First-principles data

Ti<sub>2</sub>AlC MAX phase (space group P6<sub>3</sub>/mmc) by PBEsol → intrinsic resistivity at 300 K 11.3 μΩ·cm [expt.: resistivity 40 μΩ cm (ceramic)]
fcc Ir (space group Fm-3m), +3% biaxial strain in the (001) plane, other dimensions held by r2SCAN → intrinsic resistivity at 300 K 6.9 μΩ·cm [expt.: unstrained Ir (Fm-3m): resistivity 5.3 μΩ cm (298 K, near room temperature)]